{"compound": "BaAg₂AlSe₄(001)", "space_group": "I222", "system": "12.0 Å thick film", "method": "r²SCAN", "calculated band gap [eV]": 0.00}
{"compound": "SbInO₃", "space_group": "R3c", "method": "HSE12s", "calculated band gap [eV]": 4.43}